Computed values

When Hf2TaVS8 [P3m1] (on the lattice of Hf2TaZrS8) is calculated with vdW-DF2 (remark: doubtful), the magnetic moment per atom is 0.09 μ_B/atom. When CrAu2 [I4/mmm] is calculated with PBEsol+SOC, the magnetic moment per atom is 0.00 μ_B/atom.